Pd4AlSn (No. 62); r²SCAN; Pd 4d partial density of states at the Fermi level per eV per Pd atom: 0.20; Al 3p partial density of states at the Fermi level per eV per Al atom: 0.35; Sn 5s partial density of states at the Fermi level per eV per Sn atom: 0.094; Sn 5p partial density of states at the Fermi level per eV per Sn atom: 0.37
Ca2RhPt3Sn4 (No. 115); r²SCAN; Ca 3d partial density of states at the Fermi level per eV per Ca atom: 0.32; Rh 4d partial density of states at the Fermi level per eV per Rh atom: 0.94; Pt 5d partial density of states at the Fermi level per eV per Pt atom: 0.27; Sn 5s partial density of states at the Fermi level per eV per Sn atom: 0.033; Sn 5p partial density of states at the Fermi level per eV per Sn atom: 0.40
Ba2Rh2Sn2N (C2/m); r²SCAN; Ba 5d partial density of states at the Fermi level per eV per Ba atom: 0.47; Rh 4d partial density of states at the Fermi level per eV per Rh atom: 0.63; Sn 5s partial density of states at the Fermi level per eV per Sn atom: 0.034; Sn 5p partial density of states at the Fermi level per eV per Sn atom: 0.51; N 2p partial density of states at the Fermi level per eV per N atom: 0.42
CoRuSe2 (P-4m2); r2SCAN+rVV10; Co 3d partial density of states at the Fermi level per eV per Co atom: 0.46; Ru 4d partial density of states at the Fermi level per eV per Ru atom: 0.44; Se 4p partial density of states at the Fermi level per eV per Se atom: 0.22
HfZr2IrAu2In3 (No. 38); r²SCAN; Hf 5d partial density of states at the Fermi level per eV per Hf atom: 0.82; Zr 4d partial density of states at the Fermi level per eV per Zr atom: 0.95; Ir 5d partial density of states at the Fermi level per eV per Ir atom: 0.29; Au 5d partial density of states at the Fermi level per eV per Au atom: 0.098; In 5s partial density of states at the Fermi level per eV per In atom: 0.009; In 5p partial density of states at the Fermi level per eV per In atom: 0.23
Cu9SbAs2S12 (I-42m); r²SCAN; Cu 3d partial density of states at the Fermi level per eV per Cu atom: 0.065; Sb 5s partial density of states at the Fermi level per eV per Sb atom: 0.014; Sb 5p partial density of states at the Fermi level per eV per Sb atom: 0.003; As 4s partial density of states at the Fermi level per eV per As atom: 0.027; As 4p partial density of states at the Fermi level per eV per As atom: 0.005; S 3p partial density of states at the Fermi level per eV per S atom: 0.063
NiIr2 (No. 63); r²SCAN; Ni 3d partial density of states at the Fermi level per eV per Ni atom: 1.04; Ir 5d partial density of states at the Fermi level per eV per Ir atom: 1.10
CoPtBe2 (Fm-3m); r²SCAN; Co 3d partial density of states at the Fermi level per eV per Co atom: 0.46; Pt 5d partial density of states at the Fermi level per eV per Pt atom: 0.11
ZrTiSi4 (Amm2); r²SCAN; Zr 4d partial density of states at the Fermi level per eV per Zr atom: 0.30; Ti 3d partial density of states at the Fermi level per eV per Ti atom: 0.52; Si 3p partial density of states at the Fermi level per eV per Si atom: 0.065
NaAuGeTe3 (No. 11); r2SCAN+rVV10; Au 5d partial density of states at the Fermi level per eV per Au atom: 0.14; Ge 4s partial density of states at the Fermi level per eV per Ge atom: 0.035; Ge 4p partial density of states at the Fermi level per eV per Ge atom: 0.024; Te 5s partial density of states at the Fermi level per eV per Te atom: 0.015; Te 5p partial density of states at the Fermi level per eV per Te atom: 0.25
ordered Ag2In2.5Ga0.5 (No. 12); r²SCAN; Ag 4d partial density of states at the Fermi level per eV per Ag atom: 0.046; In 5s partial density of states at the Fermi level per eV per In atom: 0.12; In 5p partial density of states at the Fermi level per eV per In atom: 0.36; Ga 4s partial density of states at the Fermi level per eV per Ga atom: 0.11; Ga 4p partial density of states at the Fermi level per eV per Ga atom: 0.33
AgZn7Al4 (No. 164); r²SCAN; Ag 4d partial density of states at the Fermi level per eV per Ag atom: 0.031; Zn 3d partial density of states at the Fermi level per eV per Zn atom: 0.008; Al 3p partial density of states at the Fermi level per eV per Al atom: 0.24
YFe3Co2 (No. 191); r²SCAN; Y 4d partial density of states at the Fermi level per eV per Y atom: 0.50; Fe 3d partial density of states at the Fermi level per eV per Fe atom: 0.45; Co 3d partial density of states at the Fermi level per eV per Co atom: 0.48
AgSe (No. 15); r²SCAN; Ag 4d partial density of states at the Fermi level per eV per Ag atom: 0.15; Se 4p partial density of states at the Fermi level per eV per Se atom: 0.50
YAgGa (No. 12); r²SCAN; Y 4d partial density of states at the Fermi level per eV per Y atom: 0.67; Ag 4d partial density of states at the Fermi level per eV per Ag atom: 0.051; Ga 4s partial density of states at the Fermi level per eV per Ga atom: 0.024; Ga 4p partial density of states at the Fermi level per eV per Ga atom: 0.41
La5Cu2Ag5 (No. 12); r²SCAN; La 5d partial density of states at the Fermi level per eV per La atom: 1.21; La 4f partial density of states at the Fermi level per eV per La atom: 0.12; Cu 3d partial density of states at the Fermi level per eV per Cu atom: 0.054; Ag 4d partial density of states at the Fermi level per eV per Ag atom: 0.049
Pd2Ag9Au (No. 2); r²SCAN; Pd 4d partial density of states at the Fermi level per eV per Pd atom: 0.32; Ag 4d partial density of states at the Fermi level per eV per Ag atom: 0.041; Au 5d partial density of states at the Fermi level per eV per Au atom: 0.073
Mg5Ga2As6 (No. 55); r²SCAN; Ga 4s partial density of states at the Fermi level per eV per Ga atom: 0.008; Ga 4p partial density of states at the Fermi level per eV per Ga atom: 0.001; As 4s partial density of states at the Fermi level per eV per As atom: 0.001; As 4p partial density of states at the Fermi level per eV per As atom: 0.029
Ti3NbGa2N2 (No. 156); r²SCAN; Ti 3d partial density of states at the Fermi level per eV per Ti atom: 0.87; Nb 4d partial density of states at the Fermi level per eV per Nb atom: 0.69; Ga 4s partial density of states at the Fermi level per eV per Ga atom: 0.007; Ga 4p partial density of states at the Fermi level per eV per Ga atom: 0.15; N 2p partial density of states at the Fermi level per eV per N atom: 0.059
CaAg2Au9 (No. 166); r²SCAN; Ca 3d partial density of states at the Fermi level per eV per Ca atom: 0.25; Ag 4d partial density of states at the Fermi level per eV per Ag atom: 0.027; Au 5d partial density of states at the Fermi level per eV per Au atom: 0.087
Rb3Ag2PuCl9 (No. 12); r2SCAN+U; Ag 4d partial density of states at the Fermi level per eV per Ag atom: 0.64; Pu 6d partial density of states at the Fermi level per eV per Pu atom: 0.027; Pu 5f partial density of states at the Fermi level per eV per Pu atom: 2.69; Cl 3p partial density of states at the Fermi level per eV per Cl atom: 0.20
Fe12N5 (No. 162); r²SCAN; Fe 3d partial density of states at the Fermi level per eV per Fe atom: 0.73; N 2p partial density of states at the Fermi level per eV per N atom: 0.14
thiospinel Ni2CoS4 (Fd-3m); r²SCAN; Ni 3d partial density of states at the Fermi level per eV per Ni atom: 0.25; Co 3d partial density of states at the Fermi level per eV per Co atom: 0.85; S 3p partial density of states at the Fermi level per eV per S atom: 0.31
ordered Zr0.6Ti0.4 (No. 15); r²SCAN; Zr 4d partial density of states at the Fermi level per eV per Zr atom: 0.59; Ti 3d partial density of states at the Fermi level per eV per Ti atom: 1.02
La2RuC4 (Ibam); r²SCAN; La 5d partial density of states at the Fermi level per eV per La atom: 0.21; La 4f partial density of states at the Fermi level per eV per La atom: 0.028; Ru 4d partial density of states at the Fermi level per eV per Ru atom: 0.22; C 2p partial density of states at the Fermi level per eV per C atom: 0.070
Ca2Pt6GeAs (No. 59); r²SCAN; Ca 3d partial density of states at the Fermi level per eV per Ca atom: 0.17; Pt 5d partial density of states at the Fermi level per eV per Pt atom: 0.38; Ge 4s partial density of states at the Fermi level per eV per Ge atom: 0.028; Ge 4p partial density of states at the Fermi level per eV per Ge atom: 0.45; As 4s partial density of states at the Fermi level per eV per As atom: 0.054; As 4p partial density of states at the Fermi level per eV per As atom: 0.49
Pd15In4Bi (No. 123); r²SCAN; Pd 4d partial density of states at the Fermi level per eV per Pd atom: 0.62; In 5s partial density of states at the Fermi level per eV per In atom: 0.19; In 5p partial density of states at the Fermi level per eV per In atom: 0.17; Bi 6s partial density of states at the Fermi level per eV per Bi atom: 0.022; Bi 6p partial density of states at the Fermi level per eV per Bi atom: 0.26
ZnIn3Sn (P21/c); r²SCAN; Zn 3d partial density of states at the Fermi level per eV per Zn atom: 0.009; In 5s partial density of states at the Fermi level per eV per In atom: 0.11; In 5p partial density of states at the Fermi level per eV per In atom: 0.33; Sn 5s partial density of states at the Fermi level per eV per Sn atom: 0.083; Sn 5p partial density of states at the Fermi level per eV per Sn atom: 0.40
Ca2AlSi3 (No. 44); r²SCAN; Ca 3d partial density of states at the Fermi level per eV per Ca atom: 0.26; Al 3p partial density of states at the Fermi level per eV per Al atom: 0.23; Si 3p partial density of states at the Fermi level per eV per Si atom: 0.21
Gd2YMg3Pd2Au (No. 38); r²SCAN; Gd 5d partial density of states at the Fermi level per eV per Gd atom: 1.23; Gd 4f partial density of states at the Fermi level per eV per Gd atom: 0.058; Y 4d partial density of states at the Fermi level per eV per Y atom: 1.22; Pd 4d partial density of states at the Fermi level per eV per Pd atom: 0.12; Au 5d partial density of states at the Fermi level per eV per Au atom: 0.064
Rb3NpSn2Te6 (C2/m); r2SCAN+rVV10; Np 6d partial density of states at the Fermi level per eV per Np atom: 0.16; Np 5f partial density of states at the Fermi level per eV per Np atom: 0.58; Sn 5s partial density of states at the Fermi level per eV per Sn atom: 0.42; Sn 5p partial density of states at the Fermi level per eV per Sn atom: 0.025; Te 5s partial density of states at the Fermi level per eV per Te atom: 0.004; Te 5p partial density of states at the Fermi level per eV per Te atom: 0.39
Ba3CmSe7 (Imm2); r2SCAN+rVV10; Ba 5d partial density of states at the Fermi level per eV per Ba atom: 0.14; Fermi-level density of states projected onto Cm 6d orbitals (eV⁻¹ per Cm atom): 0.088; Fermi-level density of states projected onto Cm 5f orbitals (eV⁻¹ per Cm atom): 0.18; Se 4p partial density of states at the Fermi level per eV per Se atom: 0.68